Computed values

At the r²SCAN level, the point defect Al_Si in CuSiO₃ (copper(II) metasilicate) (space group Pmma, #51) (25% Al) (remark: not the ground state) shows a total spin moment ms of the cell of 3 μB and a maximum atom-resolved spin moment of 0.547 μB.